MACE-MPA-0 (machine-learned potential) predicts that HfRuPb2O6 (space group I4/m, tetragonal) has an average volume per atom of 13.5 Å³/atom. GGA-PBEsol predicts that SnPt2YP (space group P4/nmm, tetragonal) has a formation energy from the elements of -0.89 eV/atom. LDA (VWN) gives Ge3HfO8 (space group Immm) (+1.5% uniaxial strain along [010]) a theoretical minimum direct band gap of 1.481 eV. GGA-PBE predicts that Ni3CoGe4 (space group Pm, monoclinic) has an electronic density of states near the Fermi level (within about 0.2 eV) of 0.365 states/eV per atom.